Calculated properties

RhCu<sub>2</sub>Al<sub>2</sub> [#8] by r²SCAN → mean distance from the Rh site to its 12 nearest neighbours 2.650 Å
MnRh<sub>2</sub> [#12] by r²SCAN (remark: not the ground state) → mean distance from the Rh site to its 12 nearest neighbours 2.695 Å